LAK on r2SCAN geometries run on gallium zinc oxide (amorphous, 1 Ga per 2 Zn), O atom (bonded to 1 Ga and 3 Zn at 1.85 to 2.13 Å), defect-free, melt-quenched sample 4 (remark: such values missed their lab check; a learned potential made the glass) finished: NQCC C_Q for ¹⁷O = -2.12 MHz
DFT-r2SCAN run on CuAl [C2/m], H at a vacancy of Cu near Cu on Al's site, replacing one 4i Al atom whose nearest neighbor is Cu at 2.43 Å, cell with β = 125° finished: distance of the H defect from the nearest ideal Cu lattice position = 1.44 Å
rev-vdW-DF2 run on WSSe/WSSe bilayer (AbA BcB, bottom layer Se-W-S, top layer S-W-Se, both read upward), 4 GPa pressure applied perpendicular to the layers, first letter is the lowest site, anion sites in capitals (remark: not checked against measurements; sensitive to the choice of valence shells) finished: interlayer distance between facing atomic planes = 2.691 Å
HISS run on H-decorated O_C near the interface of SiO2 on 4H-SiC(11-20), 2.5 Å on the 4H-SiC side of interface 1 (remark: one site in one model; a metastable level in HSE06; the same calculation in HSE06 missed its lab check) finished: +1/0 trap level above the valence band edge of 4H-SiC = 3.33 eV, 0/-1 trap level above the valence band edge of 4H-SiC = 2.77 eV
DFT-r2SCAN run on zirconium trialuminide [I4/mmm], (001) slab, D023 structure, 17.2 Å slab, relaxed in the 1×1 cell, cut between atomic planes 2.14 Å apart, with 1 Al per cell outermost on one side and 2 Al per cell on the other, on the side cut with 2 Al per cell outermost, for the Zr atom 2.17 Å below the outermost atom (remark: r2SCAN probably overstates the clean faces' magnetism) finished: z − z_bulk (z along the outward surface normal) = -0.01 Å, displacement parallel to the surface from the ideal bulk site = 0.00 Å, Bader charge = 0.81 e, closest Zr-Al contact = 2.829 Å, site-resolved magnetic moment = 0.01 μ_B
RPBE ΔSCF on r2SCAN+rVV10 geometries run on bare, distorted (100) surface of cubic TaN, Si atom (bonded to 4 Cl, and to Ta of the surface) of intact adsorbed SiCl4, surface coverage 0.65 nm⁻² (remark: its lab check passed, but had no case like this; the thin slab distorts; the surface is metastable, as it has a lower form; partly dissociated, with a bond stretched by over 18%; the slab is probably too thin, so it may be 0.4 eV off; at best metastable, as a reacted form is lower) finished: Si 2p3/2 core-level binding energy (CLBE, Fermi-level reference, aligned to one measured peak) = 101.76 eV
PBEsol ΔSCF on r2SCAN+rVV10 geometries run on Ru(0001) with a quarter monolayer of atomic oxygen adsorbed at hcp hollows in a (2×2) arrangement, C atom (in a molecule with no bond to the surface; bonded to 2 H, O and C) of intact adsorbed SiMe3(OEt), surface coverage 0.99 nm⁻² (remark: its lab check passed, but had no case like this) finished: C 1s core-level binding energy (CLBE, Fermi-level reference, aligned to one measured peak) = 286.20 eV
DFT-HSE06 run on boron nitride [F-43m], Be_B-Be_B pair, most favourable atomic arrangement for each defect charge (remark: the pair may not be bound; not checked against measurements) finished: formation enthalpy change ΔHf of the defect (q = -2, EF = E_VBM) at -1.5% hydrostatic volumetric strain = 221 meV, formation enthalpy change ΔHf of the defect (q = -2, EF = E_VBM) at +1.5% hydrostatic volumetric strain = -223 meV, change in defect formation energy at -2% biaxial strain in the (001) plane, most favorable orientation, charge state -2, Fermi level at the VBM = 194 meV, change in defect formation energy at +2% biaxial strain in the (001) plane, most favorable orientation, charge state -2, Fermi level at the VBM = -865 meV, formation enthalpy change of the defect in charge state -2 with uniaxial loading along [110] to -1% strain, preferred orientation, Fermi energy at the valence-band edge = -8 meV, formation enthalpy change of the defect in charge state -2 with uniaxial loading along [110] to +1% strain, preferred orientation, Fermi energy at the valence-band edge = -217 meV